At the r2SCAN-D4/SMD//B3LYP-D4 with 12 explicit outer waters level, the aqueous equilibrium [Fe(H2O)6]³⁺ + C4H4O6²⁻ ⇌ [Fe(C4H4O6)(H2O)4]⁺ + 2 H2O (ligand, in any protonation state: L-tartrate) (remark: the same calculation in ωB97M-V/SMD missed its lab check; the method's mean absolute error on like measurements is 1.9 log units) shows a log10 of the stability constant at 25 °C of 10.3.

At the scalar-relativistic r2SCAN level, a neutral Kr atom interacting with a neutral Pt atom in vacuum (lowest unrestricted SCF solution located) shows a net number of unpaired spins at a separation of 0.35 Å of 4, a net number of unpaired spins at a separation of 0.4 Å of 2, a net number of unpaired spins at a separation of 0.45 Å of 0.00, a net number of unpaired spins at a separation of 0.5 Å of 0.00, a net number of unpaired spins at a separation of 0.6 Å of 0.00 and a net number of unpaired spins at a separation of 0.7 Å of 0.00.

At the optB88-vdW//rev-vdW-DF2 level, CH₃CH₂CH₂ on Si-terminated MnP-type RhSi(011), axes b < a < c (remark: the same calculation in rev-vdW-DF2 missed its lab check) shows a formation energy (reference species: CH₄(g), H₂(g)) of 0.91 eV.

At the r2SCAN level, Cr on C's site in 4H-SiC (P63mc) (on the 2a site with 4 Si neighbours at a mean 1.89 Å) shows a Bader charge on Cr for defect charge state q = +3 of 0.53 e, a Bader charge on Cr for defect charge state q = +1 of 0.30 e, a Bader charge on Cr for defect charge state q = 0 of -0.20 e and a Bader charge on Cr for defect charge state q = -1 of -0.29 e.

At the r2SCAN+rVV10 level, the reaction Mo(CO)5* + H2 → Mo(CO)5(H2) (which leaves the surface) on amorphous Si3N4 with 4.3 NH2 and 4.3 NH per nm², carrying the product of Mo(CO)6 → Mo(CO)5* + CO (1.16 nm² surface unit cell) (remark: one patch of a glass that a learned potential made; the slab has a lower form) shows a dTS(Mo–H) of the bond formed in the reaction of 2.56 Å, a dTS(Mo–N) of the bond cleaved in the reaction of 3.15 Å, a lower bound on the magnitude of the imaginary vibrational frequency at the transition state of 100 cm⁻¹ and a zero-point energy difference between the transition state and the separated reactants of 0.07 eV.

According to r2SCAN+rVV10, the perovskite phase of CdZrO₃ (fully optimized at 0 GPa, R3c space group) (remark: not checked against measurements) has an O weight at the valence band maximum (VBM) of 0.88, a Cd weight at the valence band maximum (VBM) of 0.11, a Cd contribution to the conduction band minimum of 0.50, an O contribution to the conduction band minimum of 0.40 and a Zr contribution to the conduction band minimum of 0.10.

At the r2SCAN+rVV10 level, the reaction [C4H7O]* + Mo(CO)6 → [C4H7O]Mo(CO)5* + CO at a full inhibitor layer of butanal (bound by butanal → C4H7O* + ½ H2; 5.9 per nm²), less one molecule per cell, on clean Mo(110) surface (1.54 nm² surface unit cell) (remark: not checked against measurements) shows a ΔEr for forming the adsorbed products from the non-interacting reactants of 2.15 eV.

According to r2SCAN+rVV10, one Cr atom on substrate-free monolayer 1H-WSe₂ with one vacant W site (remark: this method missed its lab check) has an E_ads at the most favorable site, referenced to the isolated atom, positive for binding of 8.71 eV, an adsorption energy at the most stable site relative to bulk Cr, negative if more stable than the bulk of -4.96 eV and a ΔE at the most stable site, relative to an adatom on the defect-free sheet of -7.82 eV.

According to r2SCAN+rVV10, C-alloyed polar Pca2₁ Hf₀.₅Zr₀.₅O₂ with C on 12.5% of cation sites (cell and ions relaxed to zero stress, single Hf₁₄Zr₁₄C₄O₆₄ SQS cell) has an average transverse effective charge Z*T of C of 2.55 e, an average transverse effective charge Z*T of Hf of 5.13 e, an average transverse effective charge Z*T of Zr of 5.20 e and an average transverse effective charge Z*T of O of -2.42 e.

According to r2SCAN+rVV10, tetragonal Hf₀.₅Zr₀.₅O₂:Gd,Nb (P42/nmc, 12.5% Gd and 12.5% Nb relative to all cations) (cell and ions relaxed to zero stress, single Hf₁₂Zr₁₂Gd₄Nb₄O₆₄ SQS cell) has a density of 8.027 g/cc and an ω_eff of the polar phonons of 233 cm⁻¹.

According to r2SCAN+SOC + Boltzmann transport with a constant mean free path, α-TiAu (r²SCAN geometry) (remark: the same calculation in r2SCAN missed its lab check; so anisotropic that a polycrystal's value can lie far from the mean) has a single-band carrier concentration at 295 K from the absolute value of the mean RH of 5.37 ×10²² cm⁻³ and a μH/λ at 295 K (mean free path λ in nm) of 0.819 cm² V⁻¹ s⁻¹.

At the r2SCAN+rVV10 level, a freestanding (111)-oriented HfO₂ thin film 5 cation layers thick, cut from the ferroelectric orthorhombic Pca2_1 phase (Ps along c, 1×2 surface mesh, O²⁻ added to and removed from the positive and negative faces respectively, 1 each per 90 Å² cell) (remark: not checked against measurements) shows an average Bader charge on the cations of cation plane 1, counting from the surface with positive polarization charge of 2.63 e, an average Bader charge on the cations of cation plane 2, counting from the surface with positive polarization charge of 2.66 e, an average Bader charge on the cations of cation plane 3, counting from the surface with positive polarization charge of 2.67 e, an average Bader charge on the cations of cation plane 4, counting from the surface with positive polarization charge of 2.67 e and an average Bader charge on the cations of cation plane 5, counting from the surface with positive polarization charge of 2.63 e.

At the HSE06 ΔSCF on r2SCAN geometries level, a metal with a share of the trapped electrons at an O vacancy (charge 0) in In-Zn-O in the amorphous phase (In:Zn at. ratio 1:5) (remark: not checked against measurements; a learned potential made the glass; some sites may ionize in a larger cell) shows an Eb(Zn 2p, highest of 9 Zn sites) − Eb(Zn 2p, defect-free film mean) of 0.73 eV and a Zn 2p ΔBE spread (1σ over the 9 selected sites that are Zn) of 0.43 eV.

According to PW6B95-D3(BJ)//ωB97X-D3(BJ), the product complex of the gas-phase silylation Rh(CH2CHCH2)3 + SiH4 → Rh(CH2CHCH2)2(SiH3) + CH3CHCH2 (singlet) (remark: not checked against measurements) has a relative enthalpy ΔH at 298 K (isolated reactants taken as zero) of -78.6 kJ/mol.

At the r2SCAN level, a Ge substitutional on Sn (Ge_Sn) in tetragonal rutile tin(IV) oxide shows a Bader charge on Ge for defect charge state q = 0 of 2.53 e.

According to harmonic transition-state theory on rev-vdW-DF2, the surface reaction SiCl₃I(a) → SiCl₃(a) + I(a) on the Si termination of HfSi(210) (unit cell axes b < c < a) (remark: this method missed its lab check on barriers; the barrier may be too low, as DFT didn't follow the whole path; it probably has a faster way to split) has a log10 of the reverse reaction rate per site in s⁻¹ at unit coverages and 300 °C of 2.6 and a log10 of the reaction probability per incident gas molecule at 300 °C of 0.0.